crystal; space group; theory; result
Nd2MgGe2; P4/mbm; r2SCAN meta-GGA; compression modulus 71 GPa
MnV2O5; Cmcm; r2SCAN+U; "V quadrupolar coupling magnitude 5.50 MHz; highest pure quadrupole resonance frequency of vanadium 1.12 MHz"
Ti20Ge9Sb3; Pm; r2SCAN meta-GGA; density of states at the Fermi level with spin-orbit coupling 0.68 per eV per atom
LiMgAsO4; Pnma; r2SCAN meta-GGA; "average volume of lithium atoms by Bader partitioning 3.1 Å^3; average volume of magnesium atoms by Bader partitioning 4.8 Å^3; average volume of arsenic atoms by Bader partitioning 7.5 Å^3; average volume of oxygen atoms by Bader partitioning 15.0 Å^3"
Sr3Ag4Al4; I-43m; r2SCAN meta-GGA; "R(450 nm) 57 %; R(550 nm) 61 %; R(633 nm) 59 %; R(650 nm) 58 %"
UOs2; P63/mmc; r2SCAN meta-GGA; Fermi-level density of states 1.13 per eV per atom
Y3RhPt2ZnSn2; Amm2; r2SCAN meta-GGA; "Y 4d PDOS per atom integrated over occupied states 2.1; yttrium 4d band centre (filled states only, Fermi level at zero) -2.61 eV; Rh 4d PDOS per atom integrated over occupied states 8.5; rhodium 4d band centre (filled states only, Fermi level at zero) -2.41 eV; Pt 5d PDOS per atom integrated over occupied states 9.0; platinum 5d band centre (filled states only, Fermi level at zero) -3.49 eV"
Cd2(AsO4)F; C2/c; r2SCAN + spin-orbit coupling; "valence-band spin splitting Δv 0.00 meV; spin-splitting parameter α of the valence band 0.00 eV Å; conduction band spin-splitting energy 0.00 meV; conduction-band spin-splitting coefficient α 0.00 eV Å"
D019 Co3Pt; -; r2SCAN meta-GGA; formation enthalpy -0.1 eV atom⁻¹
Mg2VNi3Sb3; Cc; r2SCAN meta-GGA; energy separation ΔE to the next valence band 0.22 eV
Li3FeRhO5; P-1; HSE06 hybrid DFT; computed minimum direct band gap 1.78 eV
Sc5NiAl4; P4/mmm; r2SCAN meta-GGA; "real part of the dielectric function at 633 nm -0.10; dielectric loss factor ε″ at 633 nm wavelength 25"
Sr2Mg5Zn5; Pmmm; r2SCAN meta-GGA; cell volume per atom 22 Å³/atom
Y2RhPt; Amm2; r2SCAN meta-GGA; "ħω_p (intraband, unscreened) 4.20 eV; minimum Drude plasma frequency over polarization directions 3.51 eV; lowest plasmon excitation energy 10.25 eV; solar absorptivity of the opaque material 43 %; visible light transmission (VLT) through a 10 nm film 21 %; hyperbolic window width 0.00 eV"
C8H10N4NiO6S2; P-1; r2SCAN+rVV10 shifted to the HSE06 gap; "long-wavelength index of refraction 1.86; high-frequency dielectric constant 3.46; index of refraction at 589 nm 1.91; double refraction at long wavelengths 0.446; birefringence at a wavelength of 589 nm 0.501; Abbe value 22"
CsAgTeF6; P1; r2SCAN meta-GGA; effective mass of electrons 1.60 m₀